{"compound": "silicon vacancy (V_Si) near the interface of SiO2 with (001)-oriented Si0.5Ge0.5 coherently strained to silicon", "system": "Si0.5Ge0.5 side of interface 1, d = 4.9 Å, NN = 2 Ge + 2 Si", "method": "HISS", "remark": "one site in one model; one charge is only metastable; a nearby site is lower; a lower state of another sort isn't counted; a broken-symmetry spin state; the same calculation in HSE06 missed its lab check", "(+1/0) charge transition level above the VBM of Si0.5Ge0.5 [eV]": -0.26}